Compound	Case	Method	Result
aqueous [SnCl3(OH)3]²⁻	octahedral, singlet	B3LYP-D4/C-PCM with no outer waters	O-H bond distance (most positive H) 0.970 Å; zero-point energy 107.6 kJ/mol; coordination number of tin 6
[WO2Cl(OH)3]²⁻(aq)	distorted octahedral, singlet	B3LYP-D4/C-PCM with no outer waters	O-H bond distance (most positive H) 0.969 Å; zero-point energy 120.1 kJ/mol; coordination number of tungsten 6
aqueous [TiF4(H2O)2]⁻	octahedral, doublet	B3LYP-D4/C-PCM with no outer waters	O-H bond distance (most positive H) 0.971 Å; zero-point energy 144.4 kJ/mol; coordination number of titanium 6
aqueous [ScF2(H2O)4]⁺	octahedral, singlet	B3LYP-D4/C-PCM with no outer waters	O-H bond distance (most positive H) 0.971 Å; zero-point energy 261.1 kJ/mol; coordination number of scandium 6
[ZrCl2(H2O)6]²⁺ in aqueous solution	dodecahedral, singlet	B3LYP-D4/C-PCM with no outer waters	O-H bond distance (most positive H) 0.972 Å; zero-point energy 404.6 kJ/mol; coordination number of zirconium 8
[CrF(H2O)5]²⁺ in aqueous solution	octahedral, quartet	B3LYP-D4/C-PCM with no outer waters	O-H bond distance (most positive H) 0.974 Å; zero-point energy 336.7 kJ/mol; coordination number of chromium 6
[Fe(C3H4N2)2(H2O)4]3+ in water	octahedral, sextet, ligand bound by 2 ring N, protonated at ring N ×2; ligand, in any protonation state: pyrazole	B3LYP-D4/C-PCM with no outer waters	O-H bond distance (most positive H) 0.973 Å; zero-point energy 646.5 kJ/mol; coordination number of iron 6
aqueous [MoO3(OH)]⁻	tetrahedral, singlet	B3LYP-D4/C-PCM with no outer waters	O-H bond distance (most positive H) 0.972 Å; zero-point energy 55.8 kJ/mol; coordination number of molybdenum 4
[Fe(C2H4O7P2)(H2O)4]²⁻(aq)	octahedral, quintet, ligand bound by 2 phosphoryl O, protonated at alcohol O; ligand, in any protonation state: 1-hydroxyethane-1,1-diphosphonate	B3LYP-D4/C-PCM with no outer waters	O-H bond distance (most positive H) 0.971 Å; zero-point energy 477.8 kJ/mol; coordination number of iron 6
C2HO4⁻ dissolved in water	singlet, protonated at carboxyl O; ligand, in any protonation state: oxalate	B3LYP-D4/C-PCM with no outer waters	O-H bond distance (most positive H) 0.986 Å; zero-point energy 94.1 kJ/mol
monocation [Zn(C5H8NO2)(H2O)4]⁺ in water solution	octahedral, singlet, ligand bound by 1 amine N and 1 carboxyl O; ligand, in any protonation state: L-prolinate	B3LYP-D4/C-PCM with no outer waters	O-H bond distance (most positive H) 0.971 Å; zero-point energy 607.8 kJ/mol; coordination number of zinc 6
[MoO(HO2)(O2)2(H2O)]- (solvent: water)	roughly pentagonal bipyramidal, singlet, ligand bound by 5 O, protonated at O; ligand, in any protonation state: peroxide	B3LYP-D4/C-PCM with no outer waters	O-H bond distance (most positive H) 0.970 Å; zero-point energy 145.9 kJ/mol; coordination number of molybdenum 7